DFT results

formula & system & functional & computed widest band gap in the vicinity of the Fermi level [eV] & computed energy separation between the highest filled and lowest empty states [eV] \\
\hline
Ruddlesden–Popper Ba3Zr2O7 & neutral vacant O site (Va_O) (site 2 of 3), 24-atom supercell & PBE & 2.523 & 0.000 \\